Simulation summary

[r2SCAN+D3(BJ)] Pt2Hf2Se5Te3 in Pm, substitutional As on the Se site (site 3 of 5), 1 out of 10: density of electronic states g(E) within roughly 0.4 eV on either side of the Fermi level = 0.205 states/eV per atom
[LDA] Mo3Al8 in C2/m: density of electronic states g(E) within roughly 0.4 eV on either side of the Fermi level = 0.208 states/eV per atom
[r2SCAN] Pd12Sc3Mg in P4/mmm, neutral Pd monovacancy (site 5 of 5), cell size N_atoms = 32: density of electronic states g(E) within roughly 0.4 eV on either side of the Fermi level = 0.652 states/eV per atom
[r2SCAN] Cu7Ag in P2/m, substitutional Li on the Cu site (site 5 of 5), 1 out of 28: density of electronic states g(E) within roughly 0.4 eV on either side of the Fermi level = 0.279 states/eV per atom
[r2SCAN+SOC] Ba2Mg4GaSn3 in C222, Al substituting for Mg (site 2 of 3), 1 in 12: density of electronic states g(E) within roughly 0.4 eV on either side of the Fermi level = 0.285 states/eV per atom
[HSE12] AgMgF4 in P21/c, neutral O interstitial defect, cell size N_atoms = 24: density of electronic states g(E) within roughly 0.4 eV on either side of the Fermi level = 0.094 states/eV per atom
[r2SCAN+SOC] GaCr6Ge in Pm-3, substitutional Sn on the Ga site, 1 out of 4: density of electronic states g(E) within roughly 0.4 eV on either side of the Fermi level = 0.710 states/eV per atom
[HSE06] Li11MgNi4Ag2 in Cm: density of electronic states g(E) within roughly 0.4 eV on either side of the Fermi level = 0.263 states/eV per atom
[BEEF-vdW] SnCu2MgTe4 in P-42m: density of electronic states g(E) within roughly 0.4 eV on either side of the Fermi level = 0.219 states/eV per atom
[r2SCAN+D3(BJ)-ATM] Sc4O in Pm-3m, neutral O interstitial, 35-atom cell: density of electronic states g(E) within roughly 0.4 eV on either side of the Fermi level = 1.265 states/eV per atom
[r2SCAN] NiAl3 (nickel trialuminide) in Pmmm, substitutional Ga on the Al site (next to 10 Al and 2 Ni), 1 out of 24: density of electronic states g(E) within roughly 0.4 eV on either side of the Fermi level = 0.355 states/eV per atom
[BEEF-vdW] FeMnGe in P31m: density of electronic states g(E) within roughly 0.4 eV on either side of the Fermi level = 0.761 states/eV per atom, spin polarization ratio near the Fermi energy = -36.17 %, maximum spin magnetic moment on a single atom = 3.081 μ_B